Simulation summary

Crystal	Space group	Case	Method	Remark	Result	observed
RuGe$_{2}$	I4/mcm	-	PET-OMat-S (machine-learned potential)	-	shear modulus (VRH average) 33.63 GPa; E$_{Hill}$ 93.41 GPa; elastic constant C$_{11}$ 228.8 GPa; elastic constant C$_{12}$ 103.2 GPa; elastic constant C$_{13}$ 95.15 GPa; elastic constant C$_{33}$ 217.0 GPa	-
chalcopyrite AgGaS2	I-42d	+3% biaxial strain in the (110) plane	optB88-vdW	-	calculated min. direct gap 0.908 eV	unstrained AgGaS2 (I-42d): band gap = 2.7 eV (300 K, thermal gap)
CaZrP	P4/nmm	-	r2SCAN meta-GGA	-	ab-plane electron-phonon resistivity at 300 K 12.98 μΩ-cm; ρ$_{ph}$(300 K) along c 213.8 μΩ-cm; λ$_{e}$-ph 0.165; electronic mean free path ℓ at 300 K 19.24 nm	-
Sc3FeRh2	P4/mmm	-	HSE03	doubtful	min. optical phonon freq. at Γ (imag. as negative) 65.00 1/cm	-